## Sm4N (space group Pm-3m)
PBEsol results
f → unoccupied band transition energy within Hubbard-I: 5.0 eV

## LaYbAlO4 (space group I4mm)
PBEsol results
f → unoccupied band transition energy within Hubbard-I: 2.0 eV

## Sm3CSb (space group Pm-3m)
PBEsol results
f → unoccupied band transition energy within Hubbard-I: 5.3 eV

## LaYbSb (space group I4/mmm)
PBEsol results
f → unoccupied band transition energy within Hubbard-I: 0.4 eV